{"compound": "PtCoO2 delafossite", "system": "Mg-for-Pt substitution, substituted fraction x = 1/7", "method": "HSE06", "density of states within about 0.4 eV of the Fermi level [states/eV per atom]": 0.070}